First-principles data

CsKCu$_2$TeS (Pmmn), (001) surface plane / r2SCAN / surface energy per unit area 0.09 J/m2
Sr$_3$LaTi$_4$O$_{12}$ (Im$\bar{3}$), (301) surface plane / r2SCAN / surface energy per unit area 1.49 J/m2
YNi$_4$Ru (Cmmm), (041) surface plane / r2SCAN / surface energy per unit area 2.12 J/m2
NiCu$_2$Al$_3$ (P$\bar{3}$m1), (01$\bar{1}$1) surface plane, without spin polarization / r2SCAN / surface energy per unit area 1.50 J/m2
Y$_2$Ge$_5$ (Pmmn), (110) surface plane / r2SCAN / surface energy per unit area 0.88 J/m2
Li$_2$MgZnP$_2$ (I$\bar{4}$2d), (112) surface plane / r2SCAN (remark: may be polar) / surface energy per unit area 0.73 J/m2
argyrodite (Ag$_8$GeS$_6$), (011) surface plane / r2SCAN / surface energy per unit area 0.37 J/m2
NaYSiO4 (Pnma), (101) surface / r2SCAN / surface energy per unit area 1.14 J/m2
Ti$_2$CoAl$_3$ (P$\bar{4}$m2), (113) surface plane / r2SCAN / surface energy per unit area 1.81 J/m2
AuW2N3 (P-6m2), (0001) surface / r2SCAN / surface energy per unit area 1.52 J/m2
LiSi$_6$N$_4$ (P1), (013) surface plane / r2SCAN / surface energy per unit area 1.68 J/m2
Li$_2$Cu$_8$Mg$_2$As$_4$S$_{13}$ (I222), (101) surface plane / r2SCAN (remark: may be polar) / surface energy per unit area 0.48 J/m2
Ta$_3$MoS$_6$ (P6$_3$22), (0001) surface plane / r2SCAN+D4 / surface energy per unit area 1.11 J/m2
Mn$_9$Pd$_{10}$Ge$_8$ (R3m), (02$\bar{2}$1) surface plane / r2SCAN / surface energy per unit area 1.32 J/m2
Ti6AlSnO (Pmn21), (011) surface / r2SCAN / surface energy per unit area 1.86 J/m2
Zn$_6$As$_3$Br$_2$Cl (I2$_1$2$_1$2$_1$), (106) surface plane / r2SCAN / surface energy per unit area 0.41 J/m2
Ta$_2$Si (I4/mcm), (332) surface plane / r2SCAN / surface energy per unit area 2.77 J/m2
PrPt$_2$ (Fd$\bar{3}$m), (111) surface plane / r2SCAN / surface energy per unit area 1.48 J/m2
Ga$_5$As$_3$S$_3$ (Pna2$_1$), (120) surface plane / r2SCAN+rVV10 / surface energy per unit area 0.73 J/m2
CaNiSi (Pnma), (101) surface, no spin / PBEsol / surface energy per unit area 0.73 J/m2
Rh3SbTe2 (Cmcm), (100) surface / r2SCAN+rVV10 / surface energy per unit area 0.74 J/m2
NbGaAl2 (I-4m2), (112) surface / r2SCAN / surface energy per unit area 1.70 J/m2
MgNb$_2$O$_6$ (P$\bar{3}$), (0001) surface plane / r2SCAN (remark: may be polar) / surface energy per unit area 1.85 J/m2
Pb$_2$HfO$_6$ (P4$_2$/mnm), (100) surface plane / r2SCAN / surface energy per unit area 1.13 J/m2
VGaAl$_2$ (I4/mmm), (116) surface plane / r2SCAN+rVV10 / surface energy per unit area 1.48 J/m2
FeMoN$_2$ (P6$_3$/mmc), (10$\bar{1}$2) surface plane / r2SCAN / surface energy per unit area 2.34 J/m2
ThMnCu$_4$ (F$\bar{4}$3m), (211) surface plane / r2SCAN / surface energy per unit area 1.61 J/m2
SmTc$_2$Si$_2$ (I4/mmm), (116) surface plane / r2SCAN / surface energy per unit area 1.78 J/m2
Y2AlSi2 (Immm), (011) surface / r2SCAN / surface energy per unit area 1.27 J/m2
CuMg$_2$AlTe$_4$ (I$\bar{4}$), (110) surface plane / r2SCAN+rVV10 / surface energy per unit area 0.72 J/m2
Li$_4$Pt$_7$As$_6$ (Im$\bar{3}$m), (110) surface plane / r2SCAN / surface energy per unit area 0.97 J/m2
Sm5NiBi2 (I4/mcm), (110) surface / r2SCAN (remark: perhaps lowered by a distortion) / surface energy per unit area 0.75 J/m2